DFT results

When substitutional F at the Σ5(310)[001] symmetric tilt grain boundary in fcc Cu (uniaxial tensile strain along the GB normal at 0 K with fixed transverse dimensions, one fluorine atom per 0.20 nm² of GB, bicrystal of 40 sites, 3.6 Å wide at its narrowest, 12 Å between GBs, strain measured from the undoped bicrystal's length) is calculated with DFT-r2SCAN, the distance between the Cu-F neighbours that the load stretches most (at the highest stress) is 3.16 Å, the largest free-volume sphere radius at peak stress, measured to the nearest nucleus is 2.1 Å and the largest shear offset between neighbouring atoms at the highest stress is 0.8 Å.